Computed values

crystal & case & method & remark & Cu 2p3/2 binding energy (referenced to the Fermi level, calibrated to one measured line) [eV] & E$_B$(Cu 2p3/2) − E$_B$(substrate Cu 2p3/2) [eV] \\
\hline
bare Cu(111) & surface Cu atom (bonded to 9 Cu, and to O of the adsorbate; 0.1 Å above the adsorbate-free surface's top heavy atom; one of 2 alike) beside intact adsorbed Al(OMe)3, coverage 1.14 per nm² & RPBE ΔSCF on r2SCAN+rVV10 geometries & its lab check passed, but had no case like this & 932.46 & -0.35 \\